Calculated properties

[hybrid DFT (HSE06)] RbSb₂ [C2/m, No. 12], (110) slab, 15.9 Å thick layer (remark: doubtful: it includes the strain energy of another functional's geometry): E_surf = 0.5 J/m²
[MACE-MPA-0 (machine-learned potential)] IrAl₂ [Cmcm, No. 63], (001) slab, 12.4 Å thick layer: E_surf = 1.4 J/m²
[DFT (r2SCAN)] CsCdAs [P4/nmm, No. 129], (100) slab, 11.5 Å thick layer: E_surf = 0.4 J/m²
[DFT (r2SCAN)] RbAlPH [P63mc], (11-20) surface, 4.0 Å film: E_surf = 0.4 J/m²